DFT results

The reaction Zr-O + CH3OH → Zr-OCH3 + H-O of one molecule with one Zr-O bond in amorphous-phase ZrO2 (one typical site: 2.38 Å bond, attacked Zr with 6 O neighbors, leaving O with 4 Zr neighbors, angles to the bond 86°, 92° and 92°) was studied in r²SCAN+rVV10 (remark: this method missed its lab check on reaction energies; a learned potential made the glass; other bonds change too; the search is unsure in glasses with a metal; the molecule splits at another bond first), where its ΔGr (T = 25 °C, pi = 1 bar for every gas) equals 2.92 eV, its ΔGr (T = 400 °C, pi = 1 bar for every gas) equals 3.70 eV and its ΔGr (T = 900 °C, pi = 1 bar for every gas) equals 4.70 eV.
Within r²SCAN+rVV10, the reaction Te-O + HF → Te-F + H-O of one molecule with one Te-O bond in amorphous-phase TeO2 (single reaction site picked for a low TS: breaking bond 2.13 Å, first shell of attacked Te 4 O, first shell of leaving O 2 Te, angle at leaving atom 112°) (remark: this method missed its lab check on reaction energies; a learned potential made the glass; the molecule splits at another bond first) is found to have a ΔGr (T = 25 °C, pi = 1 bar for every gas) of -0.29 eV, a ΔGr (T = 400 °C, pi = 1 bar for every gas) of 0.26 eV and a ΔGr (T = 900 °C, pi = 1 bar for every gas) of 0.96 eV.
Within r²SCAN+rVV10, the reaction Si-O + CH3OH → Si-OCH3 + H-O of one molecule with one Si-O bond in OSG (SiCOH) with a Si-CH2-Si to Si-O-Si ratio of 1:3 (Si32C16O48H32 cell) (scissile bond 1.64 Å, one site picked for low product energy, Si reaction center bound to 3 O and 1 C, departing O bound to 2 Si at 135° from the scissile bond) (remark: this method missed its lab check on reaction energies; the glass is a bond-switching model) is found to have a ΔGr (T = 25 °C, pi = 1 bar for every gas) of 0.30 eV, a ΔGr (T = 400 °C, pi = 1 bar for every gas) of 0.94 eV and a ΔGr (T = 900 °C, pi = 1 bar for every gas) of 1.74 eV.
Within r²SCAN+rVV10, the reaction Si-O + CH3OH → Si-OCH3 + H-O of one molecule with one Si-O bond in amorphous-phase Si2N2O (at a typical Si–O–Si linkage of 128°, breaking bond 1.64 Å, target Si bonded to 1 O and 3 N, leaving O to 2 Si) (remark: this method missed its lab check on reaction energies; a learned potential made the glass; other bonds change too; the attacked bond doesn't fully break) is found to have a ΔGr (T = 25 °C, pi = 1 bar for every gas) of 2.68 eV, a ΔGr (T = 400 °C, pi = 1 bar for every gas) of 3.46 eV and a ΔGr (T = 900 °C, pi = 1 bar for every gas) of 4.44 eV.
Within r²SCAN+rVV10, the reaction Si-O + HCl → Si-Cl + H-O of one molecule with one Si-O bond in amorphous Si4O5N2 (at one 1.64 Å bond picked as typical, with the attacked Si bonded to 3 O and 1 N, and the leaving O to 2 Si at an angle of 117° to the bond) (remark: this method missed its lab check on reaction energies; a learned potential made the glass) is found to have a ΔGr (T = 25 °C, pi = 1 bar for every gas) of 1.81 eV, a ΔGr (T = 400 °C, pi = 1 bar for every gas) of 2.40 eV and a ΔGr (T = 900 °C, pi = 1 bar for every gas) of 3.16 eV.
The reaction Si-H + H2 → Si-H + H2 of one molecule with one Si-H bond in amorphous Si52N56H16 (a model of Si-rich SiN:H at 13 at.% H concentration) (one representative bond, length 1.48 Å, reacting Si center with 1 H and 3 N neighbors, departing H with 1 Si) was studied in r²SCAN+rVV10 (remark: this method missed its lab check on reaction energies; the glass is a bond-switching model; an exchange, so it measures only a rearrangement of the glass), where its Gibbs free energy of reaction at 25 °C with the byproduct released to the gas phase and each gas at 1 bar equals 0.00 eV, its Gibbs free energy of reaction at 400 °C with the byproduct released to the gas phase and each gas at 1 bar equals 0.00 eV and its Gibbs free energy of reaction at 900 °C with the byproduct released to the gas phase and each gas at 1 bar equals 0.00 eV.